{"formula": "bare Ru(0001) vs. a-HfO2 (6.7 OH/nm²)", "case": "initial uptake of bis(ethylcyclopentadienyl)ruthenium after the inhibitor 3-hexyne (100 Pa; a full layer wherever it stays), precursor pressure of 10 Pa", "xc": "transition-state theory on optB88-vdW//r²SCAN+rVV10 (no better than guessing on published processes)", "remark": "r2SCAN+rVV10 missed its lab check on sticking probabilities; first steps on ideal surfaces, not a film's selectivity; one patch of a glass that a learned potential made; this approach missed its lab check on selectivity; uptake on Ru(0001) is rough", "log10 of the uptake rate ratio of Ru(0001) to HfO2 at 350 °C": -3.9}